r2SCAN run on ScPtZn (Cmcm), neutral Sc-on-Zn antisite, 36-atom cell, from the pure elements finished: formation energy = 0.14 eV
TASK run on W2Se3Te (P2/m), ultrathin sheet, 2-layer finished: ionization potential = 4.44 eV
r2SCAN+D3(BJ) run on Zr3Se4Te2 (C2/m), sheet, 1 layer finished: ionization potential = 5.23 eV
Hartree-Fock run on K2AuMnBr6 (P-1) finished: largest spin moment on one atom = 4.482 μB
r2SCAN run on CsAgCl3 (I4/mmm), K substituting for Cs, 1 in 6 finished: substitution energy = 0.40 eV
r2SCAN run on LuSc3Ni2Ga2 (I4mm) finished: volume = 17.8 Å³/atom
HSE06 run on Sr4Zn3Ge (Pmm2), point defect V_Ge^{0}, 32 atoms/cell finished: density of states within about 0.4 eV of the Fermi level = 0.609 states/eV per atom
HSE06 run on ScRh3C (Pm-3m), point defect B_i^{0}, 35-atom supercell, referenced to the pure elements (remark: doubtful: it includes the strain energy of another functional's geometry) finished: formation energy = 1.75 eV
r2SCAN run on Hf4C3 (R-3m), (11-20) surface, 6.5 Å film finished: surface energy = 3.11 J/m2
LDA run on YCu4Al2 (I4/mmm), (101) face, 7.9 Å thick film (remark: doubtful: it includes the strain energy of another functional's geometry) finished: surface energy = 1.71 J/m2
MACE-MPA-0+D3(BJ) (machine-learned potential) run on ScAuSnS4 (Imma) finished: formation energy = -0.93 eV/atom
r2SCAN run on Cu8In6Sn6Bi3Sb (Pm) finished: formation energy = 0.05 eV/atom
mBEEF run on Ta3Nb2N5 (P-6m2), point defect N_i^{0}, 40 atoms/cell finished: density of states within about 0.4 eV of the Fermi level = 0.118 states/eV per atom
HISS run on Ru6RhAl7 (P4/mmm) finished: elastic constant C33 = 411.0 GPa, elastic constant C44 = 136.0 GPa, Poisson's ratio (Hill average) = 0.257
r2SCAN+rVV10 run on FeIrGa (P-62m), neutral Ir-on-Ga antisite, 27-atom cell, from the pure elements (remark: doubtful: it includes the strain energy of another functional's geometry) finished: formation energy = 1.02 eV
LDA run on Ti2Co3Sn2 (R3m), point defect Fe_Co (site 2 of 3), 1-in-12 replacement finished: density of states within about 0.4 eV of the Fermi level = 0.661 states/eV per atom, spin polarisation near the Fermi level = 19.19 %, net spin moment of the cell = 3.217 μB, largest spin moment on one atom = 0.576 μB